Computed values

formula  space group  case  theory  remark  result
CaScSe2  P4/mmm  (1 1 0) slab, 14.0 Å thick  DFT-HSE06  -  mean density of states in a window of roughly ±0.2 eV centred on E_F 0.327 states/eV per atom
MnIr4  I4/m  (1 1 0) slab, 8.5 Å thick  DFT-HSE06  not the ground state; doubtful: it includes the strain energy of another functional's geometry  surface formation energy 3.31 J/m^2
TiTa2Nb5  I4/mmm  Nb_Ti^{0}, calculated in a cell of 32 atoms  DFT-r2SCAN  -  mean density of states in a window of roughly ±0.4 eV centred on E_F 1.431 states/eV per atom
NbV5W4  P4/mmm  -  PET-OMAD-S (machine-learned potential)  -  enthalpy of formation -0.06 eV per atom
ilmenite-type ZnGeO3  -  -  DFT-PBEsol  -  enthalpy of formation -1.68 eV per atom
CaZn4Si3  P4/mmm  Va_Ca^{0}, 32-atom cell, μ_i = μ_i(pure element)  BEEF-vdW  doubtful: it includes the strain energy of another functional's geometry  defect formation energy 2.08 eV
InAl5P4Sb2  P1  -  DFT-PBEsol  -  theoretical largest eigenvalue gap in the neighborhood of the Fermi level 0.592 eV; theoretical ε(lowest unoccupied) − ε(highest occupied) 0.592 eV
MoSTe  P3m1  P_S (site 1 of 3), 1/12 substitution  MS-B86bl  doubtful: it includes the strain energy of another functional's geometry  substitution energy E_sub 1.23 eV